DFT results

We ran CHGNet 0.3.0 (machine-learned potential) on spinel CuRh2Se4 (-1% biaxial strain parallel to (110)) and found that its volume is 20.0 Å³/atom.